When Cs<sub>2</sub>CrO<sub>4</sub> [Pnma, orthorhombic] is calculated with r2SCAN meta-GGA, the average self-force constant of Cs is 34 N/m, the average self-force constant of Cr is 1010 N/m and the average self-force constant of O is 249 N/m. We ran r²SCAN+rVV10 on ordered CuIn<sub>0.5</sub>Al<sub>0.5</sub>Te<sub>2</sub> [I-42m, tetragonal] and found that its average self-force constant of Cu is 67 N/m, its average self-force constant of In is 115 N/m, its average self-force constant of Al is 133 N/m and its average self-force constant of Te is 128 N/m. When spinel CdCr<sub>2</sub>O<sub>4</sub> is calculated with r²SCAN+U, the average self-force constant of Cd is 175 N/m, the average self-force constant of Cr is 361 N/m and the average self-force constant of O is 233 N/m. We ran r2SCAN meta-GGA on YAgHfS4 [Imma] and found that its average self-force constant of Ag is 44 N/m, its average self-force constant of Y is 143 N/m, its average self-force constant of Hf is 166 N/m and its average self-force constant of S is 124 N/m. We ran r2SCAN meta-GGA on SnN2 [Pa-3] and found that its average self-force constant of Sn is 310 N/m and its average self-force constant of N is 297 N/m. We ran r²SCAN+rVV10 on LaTeCl [P4/nmm, tetragonal] and found that its average self-force constant of La is 95 N/m, its average self-force constant of Te is 77 N/m and its average self-force constant of Cl is 75 N/m. When NH<sub>4</sub>Be<sub>2</sub>(BO<sub>3</sub>)F<sub>2</sub> [R3, rhombohedral] is calculated with r²SCAN+rVV10, the average self-force constant of N is 1072 N/m, the average self-force constant of H is 270 N/m, the average self-force constant of Be is 292 N/m, the average self-force constant of B is 682 N/m, the average self-force constant of O is 421 N/m and the average self-force constant of F is 133 N/m. We ran r2SCAN meta-GGA on Ba2CaCu2ZnO6 [P4/mmm] and found that its average self-force constant of Ba is 107 N/m, its average self-force constant of Ca is 118 N/m, its average self-force constant of Cu is 230 N/m, its average self-force constant of Zn is 288 N/m and its average self-force constant of O is 149 N/m. When LiYS<sub>2</sub> [R-3m, rhombohedral] is calculated with r2SCAN meta-GGA, the average self-force constant of Li is 16 N/m, the average self-force constant of Y is 150 N/m and the average self-force constant of S is 102 N/m. When MgFe<sub>3</sub>Cr<sub>8</sub>O<sub>16</sub> [P-4m2, tetragonal] is calculated with r²SCAN+U, the average self-force constant of Mg is 195 N/m, the average self-force constant of Fe is 152 N/m, the average self-force constant of Cr is 375 N/m and the average self-force constant of O is 236 N/m. When YbGa [Pm-3m] is calculated with r2SCAN meta-GGA, the average self-force constant of Yb is 73 N/m and the average self-force constant of Ga is 60 N/m. We ran r2SCAN meta-GGA on Cu<sub>3</sub>In<sub>3</sub>O<sub>8</sub> [P2<sub>1</sub>/c, monoclinic] and found that its average self-force constant of Cu is 280 N/m, its average self-force constant of In is 234 N/m and its average self-force constant of O is 199 N/m. We ran r2SCAN meta-GGA on BaPdSi [P213] and found that its average self-force constant of Ba is 61 N/m, its average self-force constant of Pd is 119 N/m and its average self-force constant of Si is 122 N/m. We ran r2SCAN meta-GGA on YbNiSi<sub>2</sub> [Cmcm, orthorhombic] and found that its average self-force constant of Yb is 109 N/m, its average self-force constant of Ni is 178 N/m and its average self-force constant of Si is 152 N/m. We ran r²SCAN+rVV10 on InAsTe<sub>3</sub> [P2<sub>1</sub>/m, monoclinic] and found that its average self-force constant of In is 73 N/m, its average self-force constant of As is 72 N/m and its average self-force constant of Te is 75 N/m. When dolomite-type MgSn(BO<sub>3</sub>)<sub>2</sub> is calculated with r2SCAN meta-GGA, the average self-force constant of Mg is 146 N/m, the average self-force constant of Sn is 429 N/m, the average self-force constant of B is 630 N/m and the average self-force constant of O is 353 N/m.